Calculated properties

FeTa3 in Pm-3n, No. 223; PET-OMat-S (machine-learned potential); V/N 16 Å^3/atom
Li5PTe in P4/mmm; PBEsol+D3(BJ); calculated min. direct gap 1.534 eV
CsRb2TcO4 in I-42m; GGA-PBEsol (remark: without LO-TO splitting); highest Γ-point phonon frequency 791 1/cm
C7H8S in P21, No. 4, at a pressure of 2 GPa; r2SCAN+D3(BJ); m_e* 1.18 m₀